Simulation summary

| formula | symmetry | case | method | remark | result |
|---|---|---|---|---|---|
| TiNiCu₄Al₂ | Pmmm | +2% biaxial strain parallel to (010) | r²SCAN+rVV10 | - | density of states within about 0.2 eV of the Fermi level 0.549 states/eV per atom |
| Ca₂LaNbO₆ | P2₁/c | -0.5% [001] uniaxial strain | PET-MAD-S 1.6 (machine-learned potential) | - | volume 14 Å³ per atom |
| KMnOSe | P4/nmm | - | PBEsol | not the ground state | volume 21 Å³ per atom |
| CClN | Pmmn | external pressure of 4.5 GPa | r2SCAN | doubtful | hole mass (harmonic mean over directions) 2.105 m_e |